1. antiperovskite MgCo3C in Pm-3m, Mg-site Cu, 12.5% Cu substitution: GGA-PBEsol density of states within about 0.4 eV of the Fermi level 0.982 states/eV per atom, spin polarisation near the Fermi level -30.92 %, net spin moment of the cell 9.068 μB, largest spin moment on one atom 0.446 μB
2. orthorhombic Ni3Cu3Sn2 in Pmmm, Cu-site Co (next to 2 Cu, 6 Ni and 4 Sn), substituted fraction x = 1/12: SOGGA (remark: doubtful) net spin moment of the cell 0.536 μB, largest spin moment on one atom 0.419 μB
3. Cu2MoO5 in C2/m, neutral O vacancy (4-fold site), 32-atom cell: GGA-PBEsol (remark: doubtful: the moment doesn't fit the electron count, so bands are partly filled on this k-mesh) density of states within about 0.4 eV of the Fermi level 0.337 states/eV per atom, spin polarisation near the Fermi level -21.66 %, net spin moment of the cell 2.125 μB, largest spin moment on one atom 0.506 μB
4. triclinic TaNb2Si5Ge in P1: GGA-PBEsol bulk modulus 186 GPa
5. Sr2NH in R-3m, (11-20) surface, 13.2 Å film: r²SCAN ionization energy 2.45 eV
6. monoclinic Lu2ScAlO6 in C2/m, neutral Al antisite on the Sc site, 40-atom host supercell: HSE theoretical widest gap near the Fermi level 5.605 eV, theoretical gap between filled and empty levels 5.605 eV
7. Sc6PtTe2 in P-62m, (10-10) surface, 13.4 Å film: DFT-LDA density of states within about 0.2 eV of the Fermi level 1.177 states/eV per atom
8. monoclinic SrZn2Sn2(010) in P2_1/m, film thickness 6.8 Å: v2-sregTM (remark: doubtful) density of states within about 0.2 eV of the Fermi level 0.409 states/eV per atom
9. orthorhombic TaWSe4 in Pmma, free-standing 2D crystal, 1-layer: HISS theoretical band gap 0.00 eV
10. HfZr5C5 in P-1, neutral Zr vacancy (site 1 of 3), 33-atom cell: vdW-DF2 density of states within about 0.4 eV of the Fermi level 0.346 states/eV per atom
11. orthorhombic Li9Si2Ge in Immm: DFT-LDA density of states within about 0.4 eV of the Fermi level 0.317 states/eV per atom, energy of mixing from Li3Ge and Li3Si in the Fm-3m structure 0.039 meV/atom
12. monoclinic Sb2AsSe2 in C2/m, Sb-site Bi (3-fold site), substituted fraction x = 1/12: r²SCAN+D3(BJ) substitution energy -0.14 eV